Calculated properties

## reduced-density amorphous InGaZnO4 (ρ = 5.24 g cm⁻³), hydroxyl's H at an O vacancy holding two H (charge +2)
LAK on r²SCAN geometries results
remark: such values missed their lab check, which had only other elements; a learned potential made the glass; some sites include a lasting rearrangement of the glass
average absolute value of C_Q(²H) across 8 sites: 0.263 MHz
smallest absolute ²H quadrupole coupling constant C_Q among 8 sites: 0.178 MHz
largest absolute ²H quadrupole coupling constant C_Q among 8 sites: 0.312 MHz
standard deviation (1σ) of the magnitude of the ²H quadrupolar coupling constant C_Q over 8 sites: 0.047 MHz

## non-crystalline In–Ga–Zn oxide with [In]:[Ga]:[Zn] = 5:1:6, hydroxyl's H at interstitial H (charge -1; with two electrons trapped on metals)
LAK on r²SCAN geometries results
remark: such values missed their lab check, which had only other elements; a learned potential made the glass; most sites may ionize in a larger cell; some sites aren't minima in HSE06; most sites include a lasting rearrangement of the glass; most sites are probably less stable than at charge +1
average absolute value of C_Q(²H) across 16 sites: 0.239 MHz
smallest absolute ²H quadrupole coupling constant C_Q among 16 sites: 0.149 MHz
largest absolute ²H quadrupole coupling constant C_Q among 16 sites: 0.291 MHz
standard deviation (1σ) of the magnitude of the ²H quadrupolar coupling constant C_Q over 16 sites: 0.044 MHz
²H C_Q magnitude (mean of the 4 sites on O bonded to 2 In and 1 Zn): 0.247 MHz
²H C_Q magnitude (mean of the 5 sites on O bonded to 1 In and 1 Zn): 0.234 MHz

## non-crystalline Ga2O3, H on metal at an O vacancy holding one H (charge +1)
LAK on r²SCAN geometries results
remark: such values missed their lab check, which had only other elements; a learned potential made the glass; some sites include a lasting rearrangement of the glass
average absolute value of C_Q(²H) across 12 sites: 0.076 MHz
smallest absolute ²H quadrupole coupling constant C_Q among 12 sites: 0.053 MHz
largest absolute ²H quadrupole coupling constant C_Q among 12 sites: 0.088 MHz
standard deviation (1σ) of the magnitude of the ²H quadrupolar coupling constant C_Q over 12 sites: 0.010 MHz
size of the quadrupole coupling C_Q of ²H (mean over the 4 sites where it's bonded to 1 Ga): 0.080 MHz
size of the quadrupole coupling C_Q of ²H (mean over the 7 sites where it's bonded to 2 Ga): 0.075 MHz

## amorphous indium-zinc oxide (1:3 In:Zn), hydroxyl's H at an O vacancy holding two H (charge +2)
LAK on r²SCAN geometries results
remark: such values missed their lab check, which had only other elements; a learned potential made the glass
average absolute value of C_Q(²H) across 4 sites: 0.231 MHz
smallest absolute ²H quadrupole coupling constant C_Q among 4 sites: 0.168 MHz
largest absolute ²H quadrupole coupling constant C_Q among 4 sites: 0.275 MHz
standard deviation (1σ) of the magnitude of the ²H quadrupolar coupling constant C_Q over 4 sites: 0.049 MHz

## non-crystalline In–Ga–Zn oxide with [In]:[Ga]:[Zn] = 2:2:1, H on metal at interstitial H (charge -1)
DFT (r2SCAN) results
remark: such values missed their lab check, which had only other elements; a learned potential made the glass; some sites aren't minima in HSE06; some sites include a lasting rearrangement of the glass; most sites probably have a lower form
average absolute value of C_Q(²H) across 32 sites: 0.055 MHz
smallest absolute ²H quadrupole coupling constant C_Q among 32 sites: 0.014 MHz
largest absolute ²H quadrupole coupling constant C_Q among 32 sites: 0.086 MHz
standard deviation (1σ) of the magnitude of the ²H quadrupolar coupling constant C_Q over 32 sites: 0.017 MHz
size of the quadrupole coupling C_Q of ²H (mean over the 4 sites where it's bonded to 1 Ga): 0.075 MHz
size of the quadrupole coupling C_Q of ²H (mean over the 3 sites where it's bonded to 1 Ga and 1 Zn): 0.057 MHz

## amorphous indium-gallium oxide (1:1 In:Ga), hydroxyl's H at interstitial H (charge +1)
HSE06 on r²SCAN geometries results
remark: such values missed their lab check, which had only other elements; a learned potential made the glass; some sites include a lasting rearrangement of the glass
size of the quadrupole coupling C_Q of ²H (mean over the 3 sites where its O is bonded to 3 In): 0.253 MHz
²H C_Q magnitude (mean of the 4 sites on O bonded to 1 In and 1 Ga): 0.186 MHz

## non-crystalline In–Ga–Zn oxide with [In]:[Ga]:[Zn] = 2:1:2, hydroxyl's H at interstitial H (charge -1; with two electrons trapped on metals)
LAK on r²SCAN geometries results
remark: such values missed their lab check, which had only other elements; a learned potential made the glass; most sites may ionize in a larger cell; some sites aren't minima in HSE06; most sites include a lasting rearrangement of the glass; most sites are probably less stable than at charge +1
²H C_Q magnitude (mean of the 3 sites on O bonded to 1 In and 2 Zn): 0.238 MHz

## non-crystalline In–Ga–Zn oxide with [In]:[Ga]:[Zn] = 1:1:2, H on metal at interstitial H (charge -1)
HSE06 on r²SCAN geometries results
remark: such values missed their lab check, which had only other elements; a learned potential made the glass; some sites include a lasting rearrangement of the glass; most sites probably have a lower form
size of the quadrupole coupling C_Q of ²H (mean over the 4 sites where it's bonded to 2 Zn): 0.048 MHz